Calculated properties

Ni3CaSb2 (C2/m), (100) surface plane, thickness t = 21.3 Å by DFT-r2SCAN => DOS near EF (about ±0.2 eV) 0.666 states/eV per atom
YbHCl (P4/nmm) by DFT-HSE06 => stiffness matrix element C44 34.13 GPa, Poisson's ratio (Hill) 0.240, longitudinal sound velocity vl (polycrystalline) 3.366 km/s, polycrystalline transverse sound velocity 1.969 km/s, Debye temperature (elastic) 252.5 K
D011 Al3Ni by DFT-PBEsol => E_form -0.42 eV per atom [observed: formation enthalpy = -36 kcal/mol, or -0.39 eV/atom (orthorhombic, 298 K)]
In2Ir (I4/mcm), (101) surface plane, thickness t = 8.5 Å by HSE03+SOC => work function φ 4.48 eV
V5Au (P2/m) by rSCAN => DOS near EF (about ±0.4 eV) 0.954 states/eV per atom
SnLiBr3 (R3c) by BEEF-vdW => calculated electronic band gap 2.86 eV
LaMg2Si2 (P4/mmm), point defect Pb_{Si}, on 1 of 16 sublattice sites by BEEF-vdW => DOS near EF (about ±0.4 eV) 0.369 states/eV per atom
KPdH (Cmcm), (100) surface, 13.6 Å film by r²SCAN+SOC => calculated lowest direct bandgap 0.673 eV
Mo2V2Ge3Si5 (Amm2) by HSE03 => DOS near EF (about ±0.4 eV) 0.310 states/eV per atom
TiSrF5 (C2/c), point defect V_{Ti} (q = 0), 28-site supercell by DFT-r2SCAN => net spin magnetisation per cell 0.000 μ_B, maximum atom-resolved spin moment 0.000 μ_B
BiLaO3 (Pnma), (100) surface plane, thickness t = 9.7 Å by DFT-r2SCAN => γ_surf 0.75 J m⁻²
La4PS3 (I4/mmm) by DFT-HSE06 => volume per atom 25.7 A^3/atom